We ran PBE on LaNi$_2$Si$_3$ (space group P6/mmm) and found that its calculated energy gap is 0.00 eV. We ran PBE on Mg2ScNbO6 (space group P4/mmm) and found that its calculated energy gap is 0.95 eV. We ran PBEsol on Sr$_3$ZrTi$_2$O$_9$ (space group P4/mmm) and found that its calculated energy gap is 1.77 eV. When ordered InP$_{0.875}$As$_{0.125}$ (space group Fmm2) (biaxially strained by +2% in the (001) plane) is calculated with HSE06@PBE, the calculated energy gap is 0.95 eV. When 3R graphite (carbon) (biaxially strained by +0.75% in the (0001) plane) is calculated with GFN1-xTB (tight binding), the calculated energy gap is 0.00 eV. Measurements on unstrained C (diamond, Fd-3m) find a band gap of 5.47 eV (300 K). When ordered In$_{0.5}$Ga$_{0.5}$S (space group R3m) is calculated with HSE06@PBE, the calculated energy gap is 1.63 eV. We ran r2SCAN on Ga3N2P (space group P3m1) (+2.4% biaxial strain in the (0001) plane, other dimensions held) and found that its calculated energy gap is 0.00 eV. We ran GLLB-SC on Ca$_2$NCl (calcium nitride chloride) (space group P-3m1) and found that its calculated energy gap is 4.69 eV. We ran PBEsol0 on ordered CdSe$_{0.5}$Te$_{0.5}$ (space group P3m1) and found that its calculated energy gap is 1.66 eV. We ran PBE on Hf2Zr2CN3 (space group Imm2) (-2% biaxial strain in the (010) plane) and found that its calculated energy gap is 0.00 eV. When PdNi2Si3 (space group P4mm) (+1% uniaxial strain along [100]) is calculated with LDA, the calculated energy gap is 0.00 eV. When Ga$_3$AlPAs$_3$ (space group Cm) (biaxially strained by +2.4% in the (010) plane) is calculated with PBE0@PBE, the calculated energy gap is 2.00 eV. When gamma-germanium nitride is calculated with HSE06@PBE, the calculated energy gap is 3.10 eV. We ran HSE06 on Pb2F2ClBr (space group P4mm) (-3% uniaxial strain along [100]) and found that its calculated energy gap is 4.05 eV. When anatase titanium dioxide (space group I4$_1$/amd) (-0.75% [001] uniaxial strain) is calculated with GW (G0W0 from PBEsol), the calculated energy gap is 3.58 eV. Experimentally, unstrained TiO2 (anatase, I41/amd) has a band gap of 3.2 eV (bulk value). We ran PW91 on YBi2 (space group Cmce) (on the lattice of LaBi2) and found that its calculated energy gap is 0.00 eV.